At the DFT-r2SCAN level, ZnSnP2 (P-4m2) shows an E_f of -0.3 eV/atom. Experimentally, ZnSnP2 (I-42d) has a formation enthalpy of -86.6 kJ/mol.
At the DFT-PBEsol level, Ni3RhAl6 (Amm2) shows an E_f of -0.6 eV/atom.
At the DFT-HSE06 level, CsRb2Na3P2 (R-3m) shows an E_f of -0.3 eV/atom.
According to PET-MAD-S 1.6 (machine-learned potential), W4SiC3 (Fmm2) has an E_f of 0.1 eV/atom.
At the DFT-r2SCAN level, MoPt3 (P63/mmc) shows an E_f of -0.3 eV/atom.
At the DFT-HSE06 level, Nb4CN (I-4m2) (remark: doubtful: it includes the strain energy of another functional's geometry) shows an E_f of -0.7 eV/atom.
At the PET-MAD-S 1.6 (machine-learned potential) level, SrTiPt2In (I-4m2) shows an E_f of -0.8 eV/atom.
According to DFT-PBEsol, BaAg2GaS4 (I-42m) has an E_f of -0.9 eV/atom.
At the SevenNet-l3i5 (machine-learned potential) level, KYO2 (P63/mmc) shows an E_f of -2.8 eV/atom.
According to DFT (LDA), ZrNbGa4 (F-43m) has an E_f of -0.4 eV/atom.
According to DFT-PBEsol, NaBe4As3 (R-3m) has an E_f of -0.2 eV/atom.
At the SevenNet-l3i5 (machine-learned potential) level, Sr3MgO (Pm-3m) shows an E_f of -1.1 eV/atom.
According to DFT-r2SCAN, FrCs3Pt2H4 (Amm2) has an E_f of -0.4 eV/atom.
At the DFT-r2SCAN level, KAg2BiCl6 (R-3) shows an E_f of -1.2 eV/atom.
At the DFT-r2SCAN level, Na3SeF (Pm-3m) shows an E_f of -1.9 eV/atom.
At the r²SCAN+D3(BJ) level, Sr2ZnAsBi (P21/m) (remark: doubtful: it includes the strain energy of another functional's geometry) shows an E_f of -1.0 eV/atom.
At the DFT (LDA) level, ordered W0.75Mo0.25 (Pmm2) (remark: doubtful: it includes the strain energy of another functional's geometry) shows an E_f of 0.1 eV/atom.
At the PET-OMAD-S (machine-learned potential) level, In2AlBN4 (Amm2) shows an E_f of -0.4 eV/atom.
According to PET-OMat-S (machine-learned potential), AuNi2In (I-4m2) has an E_f of 0.0 eV/atom.
According to HSE06+D3(BJ), HfZrTiTeSe5 (P1) has an E_f of -1.3 eV/atom.
According to r²SCAN+D3(BJ), HfMo3C4 (Cmmm) has an E_f of -0.2 eV/atom.
At the r²SCAN+SOC level, LaAuGa2Al4 (P4/mmm) shows an E_f of -0.6 eV/atom.
According to DFT-PBEsol, Nb3AsN (Pm-3m) has an E_f of -0.6 eV/atom.
According to PET-MAD-S 1.6 (machine-learned potential), ordered In0.25Ga0.5Al0.25Sb (R3m) has an E_f of -0.2 eV/atom.